First-principles data

At the DFT-PBEsol level, Sr2Ca4GeO8 (I4/mmm) shows a longitudinal acoustic velocity (polycrystalline average) of 6.897 km/s, a transverse elastic wave velocity in the polycrystal of 3.999 km/s and an elastic-constant Debye temperature T<sub>D</sub> of 539.3 K. At the DFT-PBEsol level, AlGa<sub>4</sub>Sb<sub>2</sub>As<sub>3</sub> (Cm) shows a longitudinal acoustic velocity (polycrystalline average) of 4.633 km/s, a transverse elastic wave velocity in the polycrystal of 2.674 km/s and an elastic-constant Debye temperature T<sub>D</sub> of 302.6 K. At the DFT-PBEsol level, Pt<sub>10</sub>SiGe (P-1) (remark: doubtful: it relaxed to a cell whose proportions differ from the given one's by over 8%) shows a longitudinal acoustic velocity (polycrystalline average) of 3.938 km/s, a transverse elastic wave velocity in the polycrystal of 1.475 km/s and an elastic-constant Debye temperature T<sub>D</sub> of 202.1 K. According to BEEF-vdW, In<sub>3</sub>Pb (Pm-3m) has a longitudinal acoustic velocity (polycrystalline average) of 2.309 km/s, a transverse elastic wave velocity in the polycrystal of 0.994 km/s and an elastic-constant Debye temperature T<sub>D</sub> of 107.6 K.